Simulation summary

crystal; case; method; remark; E_vac − E_CBM [eV]
ordered W₀.₅Mo₀.₅S₂; isolated sheet, uniaxial ε = -1.5% along the shortest lattice translation; hybrid DFT (HSE06); -; 3.91
BiSb₃S₆; isolated sheet; HSE06@PBE; -; 4.90
ZrSSe; isolated sheet; DFT (r2SCAN); -; 5.68
V2MoReSeS7; sheet, on the lattice of W2MoReSeS7; DFT (PBE); doubtful; 5.22
GeSb2S4; sheet; DFT (PBE); doubtful; 5.01
Ga₆Te₃Se₂S; isolated sheet, uniaxial ε = +1.5% along the shortest lattice translation; DFT (r2SCAN); doubtful; 4.20
WSSe; isolated sheet; DFT (r2SCAN); doubtful; 4.18
InS (indium monosulfide); isolated sheet, biaxial strain ε_∥ = -0.75%; PBE0@PBE; -; 3.74
MnSb₂F₁₂; isolated sheet; DFT (PBEsol); -; 6.17
ordered Sn₀.₅Ge₀.₅Se; isolated sheet; rev-vdW-DF2; -; 4.12
Sc₂SeTe₂; isolated sheet, uniaxial strain of +1% in the sheet plane, transverse to the shortest primitive vector; DFT (PBEsol); -; 4.70
LiBr (lithium bromide); isolated sheet, biaxial strain ε_∥ = +1.6%; DFT (PBEsol); -; 2.03